Calculated properties

| Crystal | Space group | Case | Theory | Electronic density of states near the Fermi level (within about 0.2 eV) [states/eV per atom] |
|---|---|---|---|---|
| orthorhombic PtCoFe2La2B4 | C222 | +0.75% uniaxial deformation along [001] | vdW-DF3-opt1 | 0.493 |